crystal	space group	functional	result
SiN2	Pa-3	r2SCAN	r2SCAN full-QHA average linear CTE at 300 K 3.2 ×10⁻⁶ K⁻¹; fraction of the positive contribution to thermal expansion canceled by modes with negative Grüneisen parameters at 300 K (r2SCAN) 0.00 %
orthorhombic VCrMn<sub>4</sub>Co<sub>6</sub>B<sub>6</sub>	Pmm2	r2SCAN	calculated energy gap 0.0 eV
Mg2Nb3W5	P21/m	r2SCAN	atomic volume 17 Å^3/atom
tetragonal aluminum niobium oxide AlNb<sub>2</sub>O<sub>6</sub>	P4<sub>2</sub>/mnm	PBEsol	magnetization M 0.0 μB per atom
orthorhombic intermetallic Rb<sub>2</sub>Au<sub>2</sub>Sn	Fdd2	HSE06	calculated E<sub>g</sub> (direct) 0.87 eV; calculated band gap in the presence of spin-orbit coupling 0.59 eV
Co20Ni3B6	Fm-3m	r2SCAN	E<sub>form</sub> -0.1 eV/atom
tetragonal NiTeO<sub>4</sub>	I4<sub>1</sub>md	r²SCAN+U	magnetization M 0.0 μB per atom
cubic intermetallic Ti<sub>4</sub>CoNi	F-43m	r2SCAN	calculated energy gap 0.0 eV